DFT-PBE gives ordered Sb₂SeS₀.₅Te₁.₅ (No. 12) an energy of mixing from Sb4Se3Te3 and Sb4S3Te3 in the P-1 structure of -2.174 meV/atom.